First-principles data

r²SCAN predicts that interstitial oxygen neighboring the hydrogen interstitial in low quartz (SiO$_2$) (charge +1, C1 symmetry, atom: the defect's O, with 1 H and 1 O as neighbours) has a bond angle H-O-O of 103 degrees.
r²SCAN gives the 11 non-hydroxyl O atoms (those within 4 Å of the defect) at interstitial H (charge +1; as a hydroxyl; nearest metals Zn at 2.2 Å, Zn at 2.4 Å, Zn at 2.5 Å, Ga at 2.7 Å and Zn at 2.9 Å) in a-Ga-Zn-O (cation ratio Ga:Zn = 2:1) (remark: not checked against measurements; a learned potential made the glass; without the cell's charged background, about 0.2 eV higher per unit of positive charge) a mean O 1s binding energy shift in the initial-state approximation, relative to the same atoms without the defect of 0.20 eV.
HSE06 ΔSCF on r2SCAN geometries gives an antimony dopant on a hafnium site in HfZrO$_4$ (space group Pc) (polar orthorhombic phase, Hf and Zr in alternate (001) planes, charge +1, atom: Hf with 7 O at 2.02 to 2.40 Å, 3.5 Å from the defect) (remark: such values missed their lab check, which had only other elements; the frozen core may make Hf's shifts 10 to 20% too large) a Hf 4f core-electron binding energy shift (ΔCEBE) relative to the pristine lattice of 0.21 eV.
PBEsol predicts that the band of the symmetric C-H stretch of CH3 bonded to Si (3 modes per cell) at the reacting site after the step O-H* + SiMe3(NMe2) → O-SiMe3* + HNMe2 on hydroxylated m-ZrO$_2$($\bar{1}$11) surface at a bridging OH coverage of 4.5 nm⁻² (lateral cell size 1.3 nm²) (remark: not checked against measurements; the product may have lower forms) has an IR intensity per cell with the field normal to the surface of 2.3 km/mol.
HSE06 (partly with r2SCAN force constants) + T-matrix and Boltzmann transport predicts that a vanadium dopant on a zinc site in ZnInGaO$_4$ (space group R3m) (ordered cell, q = +3, no phonon-electron scattering, n$_{def}$ = 1e20 cm⁻³, isotropic average) (remark: the same calculation in r2SCAN missed its lab check on dopants that give free carriers; the defect's scattering is probably a little low; the real, disordered material conducts heat much less well) has a κ$_{lat}$ at 300 K with the defect modeled as a pure force-constant perturbation of 17.3 W m⁻¹ K⁻¹.
r2SCAN on r2SCAN+rVV10 geometries predicts that Ta-doped 2H-MoTe$_2$ (P63/mmc, 12.5% of Mo sites substituted, 1.6×10²¹ cm⁻³) (layered bulk crystal, periodic neutral dopants, pristine r2SCAN+rVV10 cell, no SOC) (remark: the same calculation in HSE06 missed its lab check; the band is ill-defined at some k-points; the sampled k-points may miss some valleys) has an optical effective mass of holes m*$_{opt}$ of 1.51 m0 and an unscreened free-carrier plasma energy of 1.22 eV.
non-spin-polarized r2SCAN+rVV10//rev-vdW-DF2 in VASP gives the reaction SiHI* → SiI* + H* on C54-TiSi2(111) (remark: the same calculation in rev-vdW-DF2 missed its lab check; these minima needn't be the lowest) an intrinsic forward barrier from the minimum immediately before the transition state of 0.094 eV and a reverse barrier from the local minimum just after the transition state of 0.245 eV.
RPBE//r2SCAN+rVV10 predicts that the reaction CoCl2(NH3)* + NH3(g) → CoCl2(NH3)2* at the added Co atom (originally bonded to 3 Co) on Co(0001) with an adatom (lateral cell area of 1.31 nm²) (remark: not checked against measurements; a state may be metastable) has an energy change on ligand uptake of -0.50 eV.
PBE0-D3(BJ) on r2SCAN+rVV10 geometries predicts that the reaction P=O + H2O → P(OH)-OH of one molecule with one P=O bond in P-doped silica glass (PSG, atomic P/Si = 1/8, Si$_{32}$P$_4$O$_{74}$ supercell) (one reacting P=O bond (1.45 Å, chosen for a low TS), attacked P center bonded to 4 O in all, the bond's O to 1 P) (remark: the glass is a bond-switching model) has a calculated band gap at Γ of the host cell before the molecule is added of 7.85 eV, a calculated Γ-point band gap of the supercell in the pre-reaction complex of 7.66 eV, a calculated E$_g$(Γ) at the transition state of 7.36 eV and a calculated Γ-point band gap of the product supercell of 7.89 eV.
LDA predicts that HfO$_2$, polar orthorhombic phase (Pca21) ((101) film, ε$_{biax}$ = +2%, homogeneous ferroelectric switching with a tetragonal intermediate structure) (remark: the same calculation in r2SCAN+rVV10 missed its lab check; real films switch at far lower fields) has an intrinsic E$_c$ from the steepest slope of the path (forward) of 15.6 MV/cm and an intrinsic E$_c$ from the steepest slope of the path (backward) of 15.6 MV/cm.
HISS gives F on O's site in amorphous In-Ga oxide (In:Ga = 1:1) (at an O site originally bonded to Ga at 1.84 Å, Ga at 1.86 Å, In at 2.08 Å, Fermi level at the conduction band minimum, against ½F2 and ½O2) (remark: a learned potential made the glass; not checked against measurements; one site in one model; includes a lasting rearrangement of the glass) a formation energy at charge -1 of 1.42 eV.
HSE06 + Boltzmann transport with a constant mean free path predicts that delta-Ni$_2$Si (structure optimized with r2SCAN, axes chosen so that c > a > b) (remark: not checked against measurements) has a transverse orbital magnetoresistance Δρ/ρ at Bλ = 100 T nm (averaged over three axes) of 0.97 %, a transverse orbital magnetoresistance Δρ/ρ at Bλ = 1000 T nm (averaged over three axes) of 22 %, an ordinary (orbital) longitudinal magnetoresistance averaged over three axes at a field–mean-free-path product of 100 T nm of 0.60 % and an ordinary (orbital) longitudinal magnetoresistance averaged over three axes at a field–mean-free-path product of 1000 T nm of 12 %.
transition-state theory on RPBE//r2SCAN+rVV10 gives the ligand transfer F* + HBr → Br* + HF, which hands Br to a top Al atom (originally bonded to 3 O and 3 F) on fluorinated α-Al$_2$O$_3$(0001) with 15.3×10¹⁴ F/cm² (lateral cell area of 1.37 nm²) (remark: r2SCAN+rVV10 missed its lab check on barriers; a lower path may exist) a log10 of the rate of passing over the activation barrier in s⁻¹ per available site, gas reactant at 1 Torr, 150 °C of -43.6, a log10 of the rate of passing over the activation barrier in s⁻¹ per available site, gas reactant at 1 Torr, 250 °C of -34.7 and a log10 of the rate of passing over the activation barrier in s⁻¹ per available site, gas reactant at 1 Torr, 350 °C of -28.6.
r2SCAN-D4/SMD//B3LYP-D4 predicts that F⁻-induced Si–Ge bond scission in the SiGe model cluster SiH(OH)$_2$-GeH$_3$ in water (with 3 extra explicit water molecules and 1 M etchant, via an associative route) (remark: this method missed its lab check; in ωB97M-V/SMD it lies below a neighboring minimum, so is no barrier from that side) has a free energy of the second transition state (Si–Ge bond breaking) relative to the isolated reactants at 25 °C of 22.3 kJ/mol.
r²SCAN gives Nb (space group Im$\bar{3}$m) (under [100] uniaxial tensile stress) (remark: past the first instability in r2SCAN) a σ$_{true}$ (tension, ε = 20%) of 16.9 GPa.
PBE0-D3(BJ) on r2SCAN+rVV10 geometries predicts that the reaction Si-O + H2 → Si-H + H-O of one molecule with one Si-O bond in low-k organosilicate glass (SiCOH) with a 1:3 CH3:Si ratio (Si$_{30}$C$_{10}$O$_{55}$H$_{30}$ supercell) (cleavage of one 1.63 Å bond chosen for a low-lying product, between an attacked Si bonded to 3 O and 1 C and a leaving O bridging 2 Si at an angle of 145°) (remark: the glass is a bond-switching model) has a calculated band gap at Γ of the host cell before the molecule is added of 7.95 eV, a calculated Γ-point band gap of the supercell in the pre-reaction complex of 8.00 eV, a calculated E$_g$(Γ) at the transition state of 6.97 eV and a calculated Γ-point band gap of the product supercell of 7.84 eV.
rev-vdW-DF2 gives CH3F adsorbed on W(110) a ZPE change on adsorption of 0.03 eV, a q$_{Bader}$(ads) of -0.05 e, a work-function difference between the surface with and without the adsorbate, one adsorbate per 1.14 nm² of -0.67 eV and a highest unscaled harmonic adsorbate frequency ω$_{max}$ of 3073 cm-1.
HSE06+D3(BJ) predicts that a dangling bond on an O atom bonded to three Hf, near the interface between amorphous HfO$_2$ and 1L WS$_2$ (1.9 Å deep in a-HfO$_2$, measured from interface 1) (remark: one site in one model) has a total spin moment in charge state -1 of 0.00 μ_B, an O–Hf bond length, the shortest bond of the O atom, in charge state -1 of 2.154 Å and an IAO charge of the O atom, charge state -1 of -0.88 e.
TASK on r2SCAN geometries gives Ge-substituted GaAs (F-43m, As-site dopant fraction 6.25%, dopant concentration 1.4×10²¹ cm⁻³) (neutral dopants in a periodic supercell, undoped r2SCAN lattice parameters, without SOC) (remark: not checked against measurements) a ratio of doped to pristine band group velocity at the Fermi level, with supercell folding corrected for of 1.03, a Fermi-surface spectral weight of the unfolded band of 77 %, a relative Ge weight in the band's Fermi-surface states of 13 % and a projected weight of the undoped band on the atom to be replaced, at the Fermi surface of 4.5 %.
r2SCAN+rVV10//rev-vdW-DF2 predicts that an adlayer of atomic Mo on Mo(111) (1.2 nm² cell) (remark: not checked against measurements; lies above a mixture of thinner and denser layers in rev-vdW-DF2) has an adsorbate formation energy averaged over the layer, 3.3 nm⁻², taking Mo(s) as the zero of energy for Mo of 0.17 eV, an adsorbate formation energy averaged over the layer, 7.5 nm⁻², taking Mo(s) as the zero of energy for Mo of 0.07 eV, an adsorbate formation energy averaged over the layer, 9.2 nm⁻², taking Mo(s) as the zero of energy for Mo of 0.14 eV, an adsorbate formation energy averaged over the layer, 11.6 nm⁻², taking Mo(s) as the zero of energy for Mo of 0.04 eV and an adsorbate formation energy averaged over the layer, 13.3 nm⁻², taking Mo(s) as the zero of energy for Mo of 0.06 eV.
ωB97X-D3(BJ) gives the pre-reaction complex of the gas-phase protolysis AlF$_3$ + CH$_3$CH(CH$_3$)OH → Al(CH$_3$CH(CH$_3$)O)F$_2$ + HF (spin singlet) an Al–F distance (bond broken in the reaction) of 1.67 Å, a Mayer bond order of the Al–F bond broken in the reaction of 1.06, a H–O distance (bond broken in the reaction) of 0.97 Å, a Mayer bond order of the H–O bond broken in the reaction of 0.93, an Al–O separation for the bond created by the reaction of 1.90 Å and an Al-O Mayer bond order (bond formed by the reaction) of 0.57.
optB88-vdW//rev-vdW-DF2 predicts that CHCOH adsorbed on Ru(10-11) (remark: the same calculation in rev-vdW-DF2 missed its lab check) has an adsorption energy E$_{ads}$ (negative = bound) of -3.86 eV and a formation energy taking CH$_4$(g), H$_2$O(g) and H$_2$(g) as reference states of 1.57 eV.
rev-vdW-DF2 predicts that the band of the antisymmetric deformation of GeH3 bonded to Si (2 modes per cell) at the reacting site after the step GeH4(g) → GeH3* + H* (at the two atoms of one dimer (bare Si and bare Si)) on clean Si0.5Ge0.5(001)-2×1 (lateral cell size 2.5 nm²) (remark: not checked against measurements; the product may have lower forms) has an IR intensity per cell with the field normal to the surface of 1.9 km/mol.
transition-state theory on r2SCAN+rVV10 predicts that the reaction WOCl4 → WOCl3* + Cl* on clean TiN(100) surface (at a gas pressure of 10 Pa, in a 1.16 nm² simulation cell) (remark: this method missed its lab check on sticking probabilities; the product can fall back, so it assumes a further step that takes 1 s) has a log10(net TOF / s⁻¹) at 150 °C, without competing reactions of 1.1, a log10(net TOF / s⁻¹) at 250 °C, without competing reactions of 0.9, a log10(net TOF / s⁻¹) at 350 °C, without competing reactions of 0.8 and a log10(net TOF / s⁻¹) at 450 °C, without competing reactions of 0.7.
RPBE on r2SCAN+rVV10 geometries gives one K atom on a free-standing trigonal-prismatic (1H) WS$_2$ monolayer lacking one S atom in the upper face and the S atom directly beneath it (remark: the same calculation in r2SCAN+rVV10 missed its lab check) a binding energy at the global-minimum site with respect to the free atom, positive if bound of 1.93 eV, a transition-state energy relative to the isolated atom, for passage through the sheet of 7.84 eV, an energy relative to an adatom on the pristine sheet at its deepest site of -1.18 eV and a transition-state energy for passing through the sheet, relative to an adatom on the pristine sheet of 8.58 eV.
r2SCAN+rVV10 gives the reaction N-H* + benzaldehyde → N-(benzaldehyde·H)* on amorphous Si$_3$N$_4$ with 4.3 NH$_2$ and 4.3 NH per 100 Å² of surface (lateral cell area: 1.16 nm²) (remark: one patch of a glass that a learned potential made; the slab has a lower form) a H–O separation at the saddle point for the bond that forms of 1.05 Å, a C–N separation at the saddle point for the bond that forms of 1.54 Å, a N–H separation at the saddle point for the bond that breaks of 1.58 Å and a lower bound on ν$_{imag}$ of the transition state of 60 cm-1.
HSE06 predicts that Ta on W's site beside O on Se's site in free-standing monolayer 2H-WSe2 (remark: such sites, shapes and spins missed their lab check) has a d(Ta–O) to the nearest neighbour at q = 0 of 2.02 Å, a q$_{Bader}$(Ta), charge state 0 of 1.84 e, a d(O–Ta) to the nearest neighbour at q = 0 of 2.02 Å, a q$_{Bader}$(O), charge state 0 of -1.20 e, a net spin polarization N_↑ − N_↓ in the -1 charge state of 0.0 μ_B and a d(Ta–O) to the nearest neighbour at q = -1 of 2.07 Å.
rev-vdW-DF2 gives Ni(EtCp)2 adsorbed on bare Cu(111) (molecularly adsorbed at 0.67 per nm²) (remark: the same calculation in r2SCAN+rVV10 missed its lab check; at best metastable, as a reacted form is lower in r2SCAN+rVV10) an adsorption energy (negative if bound) of -1.16 eV.
HSE06 ΔSCF on r2SCAN+rVV10 geometries predicts that a surface Al atom (bonded to 3 N, and to O of the adsorbate; 0.1 Å above the adsorbate-free surface's top heavy atom) beside reacted H2O (split into OH (on Al) and H (on N)) on clean AlN(10$\bar{1}$0) surface (surface concentration Γ = 1.08 nm⁻²) (remark: its lab check passed, but had no case like this; other products may be lower) has a ΔBE(Al 2p3/2) vs. the substrate peak of 0.32 eV.
r²SCAN gives a Zn atom (bonded to 4 O; 3.72 Å from the defect) at an O vacancy (charge 0; the missing O was bonded to 3 In and 1 Zn; nearest metals Zn at 1.7 Å, In at 1.8 Å, In at 2.2 Å, In at 2.6 Å and Zn at 3.5 Å) in amorphous indium gallium zinc oxide with an atomic ratio of In:Ga:Zn = 2:1:1 (remark: not checked against measurements; a learned potential made the glass; with the core hole its sign may differ) a Zn 1s binding energy shift in the initial-state approximation, relative to the Zn mean in the pristine film of -0.36 eV and a defect-induced initial-state shift in the Zn 1s binding energy of the same atom of 0.10 eV.
PBE0-D3(BJ)/SMD//B3LYP-D4 gives the aqueous cleavage of the Si-O bond of Si(OSiH3)2F-OSiH3 (a cluster model of SiO2) by HF with H3O⁺ (3 further explicit waters, etchant at 1 mol/L, its parts already together, associative path) (remark: this method missed its lab check) a ΔG(separated reactants → reactant complex) at 25 °C of 34.4 kJ/mol, a free energy of TS1 (Si–F formation with H transfer) relative to the isolated reactants at 25 °C of 71.8 kJ/mol, a free energy of intermediate 1 (adduct) at 25 °C with respect to the separated reactants of 63.4 kJ/mol, a ΔG of TS2 vs. separated reactants (H transfer, 25 °C) of 60.1 kJ/mol, a ΔG(IM2) relative to isolated reactants (adduct, T = 25 °C) of 57.5 kJ/mol and a product-complex free energy at 25 °C, referenced to the free reactants of 33.3 kJ/mol.
PBEsol gives layered hexagonal phase of Al$_{0.67}$Sc$_{0.33}$N with a lanthanum cation fraction of 8.33%, constrained to stay flat (-1% biaxial strain relative to the wurtzite phase's (0001) plane, one Al$_{28}$Sc$_{16}$La$_4$N$_{48}$ SQS cell) (remark: not checked against measurements) a ΔE vs. wurtzite film of 317.8 meV per formula unit.